Computed values

With r²SCAN ΔSCF on r²SCAN+rVV10 geometries, we obtain for a surface Zr atom (bonded to 6 O, and to Cl of the adsorbate; 0.9 Å below the adsorbate-free surface's top heavy atom; one of 2 alike) beside intact adsorbed SiCl4 on clean (-111)-oriented monoclinic ZrO2 surface (areal coverage of 0.75 per square nanometer) (remark: its lab check passed, but had no case like this; its calibration, in a metal, may not carry over; at best metastable, as a reacted form is lower; less sure for a transition metal in a compound) a Zr 3d5/2 BE (vs. E_vac of the adsorbate-free surface, one-point calibration to experiment) of 186.84 eV.